Calculated properties

MACE-MPA-0 (machine-learned potential) run on C2FeMnO6 [R-3] finished: lowest zone-centre optic mode frequency (negative when imaginary) = 136.1 cm-1
MACE-MPA-0 (machine-learned potential) run on titanium orthosilicate [I-4] finished: lowest zone-centre optic mode frequency (negative when imaginary) = 76.97 cm-1